First-principles data

DFT-HSE06 run on AgScP2S6 in P-31c, Br on S's site (remark: further charges may be stable) finished: transition level above valence band (+1/-1) = 1.63 eV, transition level below conduction band (+1/-1) = 1.33 eV
DFT-r2SCAN run on Sc1.5In0.5Si2O7 in #12, random alloy finished: mixing energy = 1.6 meV/atom, interaction parameter = 0.046 eV per shared site, density = 3.80 g/cm³, volume above Vegard's law = 0.1 %
DFT-r2SCAN run on orthorhombic HfCrCuS4 in #74, (110) surface plane, terminated by a half layer of Cu, with S beneath finished: calculated gap at face = 0.48 eV
r2SCAN+rVV10 run on orthorhombic RuOF2 in #71, (001) surface plane, F-terminated, with RuO beneath finished: cleavage energy = 24.8 meV/Å², tensile surface stress averaged over directions = 0.0 N/m
DFT-HSE06 run on Sr2Pt(OH)8 in P21/c, (100) surface, ending in H over O, H and O, from the bulk band edges finished: ionization potential = 6.21 eV
DFT-r2SCAN run on Sc2C in P-3m1, (0001) surface, ending in Sc over C finished: tensile surface stress averaged over directions = -0.7 N/m
DFT-HSE06 run on monoclinic ZrHfO4 in #7, Al(Hf)-Al(Hf), modeled as an ordered alloy (remark: the host may rearrange around Al_Hf–Al_Hf(0)) finished: binding energy (positive if they attract) (Al_Hf(0) + Al_Hf(0) → Al_Hf–Al_Hf(0)) = 1.45 eV
r2SCAN with HSE06 band edges run on orthorhombic LuLaO3, v(O) center, 4c (0.45, 0.25, 0.62) (remark: further charges may be stable) finished: zero phonon line (electron capture at charge +2) = 3.28 eV, relaxation energy (electron capture at charge +2) = 0.81 eV, mean phonon energy (electron capture at charge +2) = 49 meV, lower bound on the Huang Rhys factor (electron capture at charge +2) = 16.7, classical barrier to nonradiative capture (electron capture at charge +2) = 1.88 eV, emission peak if radiative (electron capture at charge +2) = 2.47 eV
DFT-r2SCAN run on zincblende GaP in #216, Li(i) diffusion, q=+1 finished: migration barrier (in all three dimensions) = 0.65 eV
RPA+ on HSE06's orbitals run on zincblende BN, Ni(i) diffusion, q=0 (remark: this method missed its lab check) finished: migration barrier (in all three dimensions) = 1.27 eV
r2SCAN+rVV10 with HSE06 band edges run on rhombohedral InTe in #160, As(Te) center, 3a site at (0, 0, 0.49) finished: transition level above valence band (0/-1) = 0.03 eV, transition level below conduction band (0/-1) = 0.99 eV
r2SCAN with HSE06 band edges run on triclinic Mo10Ag6O33 in #2, F(O) center, atomic position 2i: 0.11, 0.67, 0.02 (remark: further charges may be stable) finished: transition level above valence band (+1/0) = 2.46 eV, transition level below conduction band (+1/0) = 0.66 eV
DFT-r2SCAN run on tetragonal Pd2RuTa in #123, (100) surface plane, terminated by a half layer of RuPd, with TaPd beneath finished: surface energy = 2.62 J/m²
r2SCAN with HSE06 band edges run on monoclinic K3SmP2O8 in #11, v(O) center, Wyck. 2e, frac. coords 0.94 0.25 0.9, defect's lowest-energy growth limit (remark: further charges may be stable; By its imaginary polar vibration the perfect crystal would distort at 0 K, and these numbers are for the undistorted form) finished: formation energy with Fermi level at valence band top (charge +2) = -3.75 eV, formation energy with Fermi level at valence band top (charge +1) = -1.92 eV, formation energy with Fermi level at valence band top (charge 0) = 0.79 eV
DFT-r2SCAN run on Pt3Ga in I4/mcm, (001) surface, ending in 2 Pt over PtGa finished: work function = 5.28 eV
DFT-r2SCAN run on α-AlF3 in R-3c, (10-10) surface, ending in F over AlF finished: outer atoms move out from slab middle (F) = 0.88 Å